DFT results

- RhNiAl2 in Fm-3m: BEEF-vdW density of states N(E) averaged over approximately EF ± 0.2 eV 0.622 states/eV per atom, average vF 4.906 10⁵ m/s
- TaPd2Al in P4/mmm, -1% biaxial strain in the (001) plane: HSE06 calculated energy band gap 0.0 eV
- CsRbLi2Zn2O4 in C222, -1% uniaxial strain along [001]: HSE06 calculated smallest direct gap 4.124 eV
- Co3Ga2Ge in Cmmm, +1.2% shear strain between [100] and [001]: LDA calculated energy band gap 0.0 eV
- Sr2Sb5As in Cm: PBEsol bulk modulus K 36 GPa
- Ta3ZrW2 in P4/mmm, +2% uniaxial strain along [001]: LDA density of states N(E) averaged over approximately EF ± 0.2 eV 0.936 states/eV per atom, energy relative to the unstrained structure 4.218 meV atom⁻¹, σ_uniaxial (tensile > 0) 4.108 GPa
- Li2Tl2STe2Se in C2: MACE-MPA-0+D3(BJ) (machine-learned potential) formation enthalpy -0.5 eV atom⁻¹
- Nb6VPt in Pm-3: PBEsol intrinsic resistivity at 300 K 90 μΩ·cm
- Ba3Sr3As2PBr3 in Cm: PBEsol (remark: doubtful) εs 14
- CaPdNiP2 in I-4m2, +3.6% uniaxial strain along [001], other dimensions held: r²SCAN minimum optical phonon frequency ω_min at the Γ point (imaginary modes negative) 75.15 1/cm
- Ba2AuP in R3m: PET-OMAD-S (machine-learned potential) shear modulus (VRH average) 12.05 GPa, aggregate Young's modulus Y (VRH) 31.59 GPa, elastic tensor component C11 43.30 GPa, elastic tensor component C12 22.63 GPa, elastic tensor component C13 20.42 GPa, elastic tensor component C33 38.37 GPa
- LaY4Ta2O12 in Cm: SevenNet-l3i5 (machine-learned potential) shear modulus (VRH average) 59.49 GPa, aggregate Young's modulus Y (VRH) 157.2 GPa, highest Γ-point phonon frequency of the simulation cell 775.7 1/cm, enthalpy of mixing ΔH_mix from the C2/m end members La5Ta2O12 and Y5Ta2O12 10.77 meV atom⁻¹, νH 0.321, longitudinal sound speed in the polycrystalline material 5.909 km/s
- ZrScInAl in I4/mmm: PET-OMat-S (machine-learned potential) (remark: without LO-TO splitting) highest optical phonon frequency at Γ 285 1/cm
- LiLa2AuO2Te2 in P-4m2: PBEsol minimum optical phonon frequency ω_min at the Γ point (imaginary modes negative) 39.43 1/cm
- RbTaF6 in Fm-3m, +3% uniaxial strain along [111]: PBEsol εs 4
- InGaB2As4 in Amm2: HISS me* 0.24 m_e